Calculated properties

reaction Rh(CH3C(O)CHC(CH2)O)(acac)2* → Rh(acac)2* + CH3C(O)CHC(CH2)O* on Rh(111) precovered with 15.9 Si per nm², 1.57 nm² cell, acac: acetylacetonate by rev-vdW-DF2 (remark: this method puts whole depositions too far uphill) → energy of reaction with all species adsorbed separately -2.04 eV
alpha-MoSi2 [I4/mmm], Ta on Mo's site by GGA-PBEsol (remark: not checked against measurements) → change in defect formation energy at -1.5% volumetric strain under hydrostatic deformation 62 meV, change in defect formation energy at +1.5% volumetric strain under hydrostatic deformation -60 meV, change in defect formation energy at -2% biaxial strain in the (001) plane 74 meV, change in defect formation energy at +2% biaxial strain in the (001) plane -59 meV, change in defect formation energy at -1% strain under uniaxial stress along [100] 9 meV, change in defect formation energy at +1% strain under uniaxial stress along [100] -15 meV
gas-phase dissociative ionization e⁻ + Rh(MeCp)(cod) → Rh(MeCp) + cod⁺ + 2 e⁻, cod: 1,5-cyclooctadiene by B2GP-PLYP-D3(BJ)//ωB97X-D3(BJ) (remark: not checked against measurements) → thermochemical threshold Eth(0 K) 12.80 eV
gaseous InH2Et, name: ethyldihydridoindium by ωB97X-D3(BJ) → q_Hirshfeld(In) 0.49 e, Hirshfeld atomic charge of each terminal H bound to the In centre -0.16 e, Hirshfeld charge on the ethyl group -0.18 e